Simulation summary

## ferroelectric orthorhombic hafnium oxide, Si_Hf-H_i pair, charge 0, spin 1/2, about C1 symmetry, nucleus: O with 1 Si at 1.64 Å and 2 Hf at 2.12 to 2.23 Å, 1.64 Å from the atom with the most spin
DD-PBE0 on HSE06 geometries results
remark: this charge is never the stable one; the electron may be partly the host's own
isotropic ¹⁷O hyperfine coupling a: -25.6 MHz
axial ¹⁷O hyperfine coupling b (A∥ = a + 2b): -5.67 MHz
quadrupole coupling eQVzz/h of ¹⁷O: 3.28 MHz
net spin on the atom (in its Voronoi cell): 0.032 electrons

## rutile TiO2 in P42/mnm, Al on Ti's site next to Ga on Ti's site, charge -1, spin 1/2, about C1 symmetry, nucleus: O with 3 Ti at 1.94 to 1.98 Å, 2.73 Å from the atom with the most spin, mean of 2 alike
DD-PBE0 on HSE06 geometries results
remark: this charge is never the stable one
isotropic ¹⁷O hyperfine coupling a: -2.77 MHz
axial ¹⁷O hyperfine coupling b (A∥ = a + 2b): -4.36 MHz
quadrupole coupling eQVzz/h of ¹⁷O: 1.63 MHz
net spin on the atom (in its Voronoi cell): 0.024 electrons

## cubic Y2O3 in Ia-3, Zn on Y's site, charge +2, spin 3/2, on the Y site with 6 O at a mean 2.28 Å, about C3 symmetry, nucleus: O with 4 Y at 2.26 to 2.31 Å, 2.82 Å from the atom with the most spin, mean of 3 alike
HSE06 results
remark: a lower, rearranged state exists; the ground state is unsure
isotropic ¹⁷O hyperfine coupling a: -1.09 MHz
axial ¹⁷O hyperfine coupling b (A∥ = a + 2b): -1.68 MHz
quadrupole coupling eQVzz/h of ¹⁷O: -0.77 MHz
field-gradient asymmetry η: 0.35
net spin on the atom (in its Voronoi cell): 0.027 electrons
net s spin on the atom (in its PAW sphere): 0.001 electrons

## α-alumina in R-3c, Mg_Al-Mg_Al pair, charge +1, spin 3/2, about C1 symmetry, nucleus: O with 4 Al at 1.87 to 2.14 Å, 2.46 Å from the atom with the most spin
PBEsol on HSE06 geometries results
remark: the ground state is unsure
isotropic ¹⁷O hyperfine coupling a: -5.28 MHz
axial ¹⁷O hyperfine coupling b (A∥ = a + 2b): -10.3 MHz
quadrupole coupling eQVzz/h of ¹⁷O: -1.65 MHz
net spin on the atom (in its Voronoi cell): 0.226 electrons